barium gadolinium niobate (Ba2GdNbO6) [I4/m, tetragonal], (001) facet, O termination above 2 Ba and, on the other side, GdNbO4 termination above O by DFT-r2SCAN → γ_avg 1.03 J m-2, height of occupied surface states above the valence-band maximum (VBM) 0.56 eV, half the trace of the mean surface stress tensor (tensile positive) 1.4 N/m
Rb3Au7 [Cmmm, orthorhombic], (110) facet, RbAu termination above Rb and, on the other side, Rb termination above 2 Au by DFT-r2SCAN → γ_avg 0.41 J m-2, half the trace of the mean surface stress tensor (tensile positive) 0.5 N/m
magnesium metaphosphate (MgP2O6) [C2/c, monoclinic], N dopant on an O site (N(O)), site 8f at 0.08 0.11 0.15, in the growth that favours it most by r²SCAN with HSE06 band edges (remark: further charges may be stable) → energy of formation for net charge 0 with the electron chemical potential at the VBM 2.34 eV, energy of formation for net charge -1 with the electron chemical potential at the VBM 4.83 eV
strontium yttrate (SrY2O4) [Cmcm, orthorhombic], F dopant on an O site (F(O)), site 4c at 0 0.45 0.25 by r²SCAN with HSE06 band edges → (+/0) CTL above the VBM 4.67 eV, (+/0) CTL below the CBM 0.03 eV
bulk Janus 3R-molybdenum sulfoselenide, N dopant on a S site (N(S)) by r²SCAN+rVV10 with HSE06 band edges → (0/-) CTL above the VBM 0.08 eV, (0/-) CTL below the CBM 1.29 eV
Ta3Ge [I-4, tetragonal], neutral Ge vacancy (V(Ge)), Ge-rich by DFT-r2SCAN → defect formation energy 3.6 eV
Al2BiSb [I-42d, tetragonal], (001) facet, half a plane of Al termination above BiSb by r²SCAN+rVV10 → unoccupied surface-state depth (E_c − E_ss) 0.43 eV, average surface stress (f_xx + f_yy)/2 (positive in tension) 0.4 N/m
potassium tetrabromogallate (KGaBr4) [R3c, rhombohedral], (11-20) facet, half a plane of Br termination above half a plane of Br and K by r²SCAN+rVV10 → calculated band gap at the surface 4.17 eV
ZnGa3ON3 [P1, triclinic], Mn dopant on a Zn site (Mn(Zn)), site 1a at 0.49 0.5 0.5, in equilibrium with the phases into which the crystal would decompose by r²SCAN with HSE06 band edges → energy of formation for net charge +3 with the electron chemical potential at the VBM -1.44 eV, energy of formation for net charge +2 with the electron chemical potential at the VBM -1.68 eV, energy of formation for net charge 0 with the electron chemical potential at the VBM 0.36 eV
baddeleyite-type titanium(IV) oxide, native Ti interstitial (Ti(i)) by r²SCAN with HSE06 band edges (remark: further charges may be stable) → no. of unpaired e⁻ (charge +4) 0.00, no. of unpaired e⁻ (charge +3) 1, no. of unpaired e⁻ (charge +1) 1, no. of unpaired e⁻ (charge 0) 0.00
CsCrP2O7 [P2_1/c, monoclinic], (001) facet, O termination above O and Cs, from the bulk band edges by DFT-HSE06 → valence band maximum below the vacuum level 7.8 eV
La5Ag4Zn [P4/mmm, tetragonal], (100) facet, 5 La termination above Ag4Zn by DFT-r2SCAN → workfunction 3.0 eV